At the GGA-PBEsol level, BaCdSe<sub>4</sub>Ti in No. 125 shows an elastic modulus C<sub>13</sub> of 15.26 GPa, an elastic modulus C<sub>33</sub> of 59.30 GPa, an elastic modulus C<sub>44</sub> of 9.83 GPa, a Poisson's ratio ν<sub>H</sub> in the Hill approximation of 0.299, a v<sub>L</sub> (polycrystal) of 3.057 km/s and a S-wave velocity of the polycrystalline material of 1.637 km/s.

According to HSE06+D3(BJ), InAl3Se4 in P63mc (at 3 GPa) has a calculated energy gap of 1.32 eV.